Ca2LaAg2Al7 in R-3m by r2SCAN-L -> DOS near E_F (about ±0.4 eV) 0.406 states/eV per atom